{"compound": "RhInO4", "space_group": "P21/c", "method": "HISS", "bulk modulus K [GPa]": 212}
{"compound": "MgAgZn", "space_group": "P-6m2", "method": "HSE06", "bulk modulus K [GPa]": 64}
{"compound": "Y2CoPdC", "space_group": "P4/mmm", "method": "PBEsol", "bulk modulus K [GPa]": 127}
{"compound": "La4CuIn3", "space_group": "Pmm2", "method": "MACE-MPA-0 (machine-learned potential)", "bulk modulus K [GPa]": 37}
{"compound": "TiAuAl", "space_group": "F-43m", "method": "PBEsol", "bulk modulus K [GPa]": 130}
{"compound": "ordered Ba0.5Ca0.5MoO4", "space_group": "I-4", "method": "PBEsol", "bulk modulus K [GPa]": 70}
{"compound": "ordered Cd0.125Zn0.875S0.875Se0.125", "space_group": "P3m1", "method": "PET-OMAD-S (machine-learned potential)", "bulk modulus K [GPa]": 71}
{"compound": "Mg2CoPtCu4", "space_group": "I4/mmm", "method": "SevenNet-l3i5 (machine-learned potential)", "remark": "not the ground state", "bulk modulus K [GPa]": 137}
{"compound": "MgCd5ZnTe7", "space_group": "R3m", "method": "PBEsol", "bulk modulus K [GPa]": 41}
{"compound": "BaPt2Cu4", "space_group": "I4/mmm", "method": "MACE-MPA-0 (machine-learned potential)", "bulk modulus K [GPa]": 102}
{"compound": "CdIn2GeAs4", "space_group": "I-42m", "method": "PET-OMat-S+D3(BJ) (machine-learned potential)", "bulk modulus K [GPa]": 55}
{"compound": "Ca2Rh3Pd", "space_group": "R-3m", "method": "PET-OMat-S (machine-learned potential)", "bulk modulus K [GPa]": 116}
{"compound": "Sr3CaRuN4", "space_group": "P1", "method": "SevenNet-0 (machine-learned potential)", "remark": "doubtful: it relaxed to a cell whose proportions differ from the given one's by over 8%", "bulk modulus K [GPa]": 43}
{"compound": "La2SbTe", "space_group": "P4/mmm", "method": "PET-OMat-S (machine-learned potential)", "bulk modulus K [GPa]": 55}
{"compound": "ordered WGe0.25Si1.75", "space_group": "P4mm", "method": "MACE-MPA-0 (machine-learned potential)", "bulk modulus K [GPa]": 294}
{"compound": "LaIr3Pt2", "space_group": "P6/mmm", "method": "MACE-MPA-0 (machine-learned potential)", "bulk modulus K [GPa]": 208}
{"compound": "Ta5Mo3", "space_group": "Im-3m", "method": "EAM (force field)", "bulk modulus K [GPa]": 210}
{"compound": "Cu2AuAg6Sn3", "space_group": "C2/m", "method": "PBEsol", "bulk modulus K [GPa]": 109}
{"compound": "Al7P2As5", "space_group": "R3m", "method": "PBEsol", "bulk modulus K [GPa]": 76}
{"compound": "Ca2Fe4B4ON", "space_group": "Cmmm", "method": "PET-OMat-S (machine-learned potential)", "bulk modulus K [GPa]": 81}
{"compound": "MoTaAlC", "space_group": "P-6m2", "method": "PBEsol", "bulk modulus K [GPa]": 202}
{"compound": "ordered ScTe0.5S0.5", "space_group": "P6_3/mmc", "method": "PET-MAD-S 1.6 (machine-learned potential)", "bulk modulus K [GPa]": 81}
{"compound": "Ca2GeTe3", "space_group": "P-3m1", "method": "PBEsol", "bulk modulus K [GPa]": 45}
{"compound": "FeCuB2", "space_group": "Imm2", "method": "PBEsol", "bulk modulus K [GPa]": 214}
{"compound": "Mg2ZrCu", "space_group": "I4/mmm", "method": "EAM (force field)", "bulk modulus K [GPa]": 82}
{"compound": "NaIn2SbTe2", "space_group": "I-4m2", "method": "PBEsol", "bulk modulus K [GPa]": 28}
{"compound": "ZrTeHI", "space_group": "R3m", "method": "LDA", "bulk modulus K [GPa]": 40}
{"compound": "ZrV2C2", "space_group": "Immm", "method": "PBEsol", "bulk modulus K [GPa]": 205}
{"compound": "BeCu2Br4", "space_group": "I-42m", "method": "PET-OMAD-S (machine-learned potential)", "bulk modulus K [GPa]": 29}
{"compound": "HfLiNi", "space_group": "I4mm", "method": "PET-OMat-S (machine-learned potential)", "bulk modulus K [GPa]": 79}
{"compound": "RbCa2Cl5", "space_group": "Immm", "method": "LDA", "bulk modulus K [GPa]": 34}
{"compound": "AgCu2Sn4", "space_group": "R-3m", "method": "PBEsol", "bulk modulus K [GPa]": 79}